RuNi4W (Cmmm, no. 65)
functional: r²SCAN
L* value: 84
CIELAB a*: 1
b*: 0.00
C*: 1

Cu2S (Imm2)
functional: r²SCAN
L* value: 65
CIELAB a*: -2
b*: -6
C*: 6

perovskite NiNdO3 (Pnma, no. 62)
functional: r2SCAN+U
L* value: 46
CIELAB a*: 10
b*: 7
C*: 12

Ga2Zn6Mg (Immm, no. 71)
functional: r²SCAN
L* value: 94
CIELAB a*: 0.00
b*: 1
C*: 1

Sn2InY5 (I4/mcm, no. 140)
functional: r²SCAN
L* value: 71
CIELAB a*: 1
b*: 5
C*: 6

RuSc3Si3 (C2/m, no. 12)
functional: r²SCAN
L* value: 72
CIELAB a*: -1
b*: -3
C*: 3

CoCuTe4 (C2/m, no. 12)
functional: r²SCAN
L* value: 82
CIELAB a*: -1
b*: 3
C*: 4

Mn2WV6 (C2/m, no. 12)
functional: r²SCAN
L* value: 82
CIELAB a*: -1
b*: 2
C*: 2

InPtZr2 (P4/mmm, no. 123)
functional: r²SCAN
L* value: 74
CIELAB a*: 0.00
b*: 1
C*: 1

Cu3Pt2Pd3 (Immm, no. 71)
functional: r²SCAN
L* value: 86
CIELAB a*: 1
b*: 4
C*: 4

Sc2Pd2Ag (C2/c)
functional: r²SCAN
L* value: 73
CIELAB a*: 2
b*: 5
C*: 6

Zn3Ca2Ba (P4/mmm, no. 123)
functional: r²SCAN
L* value: 81
CIELAB a*: 6
b*: 4
C*: 7

ZnAu2Pd9 (P4/mmm, no. 123)
functional: r²SCAN
L* value: 84
CIELAB a*: 1
b*: 4
C*: 4

TaSrTeO6 (P-31c, no. 163)
functional: r²SCAN
L* value: 54
CIELAB a*: -9
b*: -6
C*: 11

Ni6MnZr (P4/mmm, no. 123)
functional: r²SCAN
L* value: 82
CIELAB a*: -1
b*: 2
C*: 2

Zn3Ru2La (P6/mmm, no. 191)
functional: r²SCAN
L* value: 84
CIELAB a*: 4
b*: 5
C*: 6

Sr2Pt3ZnSn4 (P-4m2)
functional: r²SCAN
L* value: 81
CIELAB a*: -4
b*: 9
C*: 10

CaMgZn2Al (I-4m2)
functional: r²SCAN
L* value: 85
CIELAB a*: -5
b*: 7
C*: 8

C24H24Cl6Sb (P-1, no. 2)
functional: r2SCAN+rVV10
L* value: 37
CIELAB a*: 15
b*: -6
C*: 17

Co5MoTi4 (P4/mmm, no. 123)
functional: r²SCAN
L* value: 76
CIELAB a*: 2
b*: -4
C*: 4

ZnAu2IrSc4 (R-3m, no. 166)
functional: r²SCAN
L* value: 72
CIELAB a*: 4
b*: 8
C*: 9

GaNi2Ge3 (C2221, no. 20)
functional: r²SCAN
L* value: 79
CIELAB a*: 1
b*: -2
C*: 2

4H-barium rhodate (P63/mmc, no. 194)
functional: r²SCAN
L* value: 54
CIELAB a*: -3
b*: 4
C*: 5

CuPtYLa (Amm2, no. 38)
functional: r²SCAN
L* value: 73
CIELAB a*: 4
b*: 3
C*: 5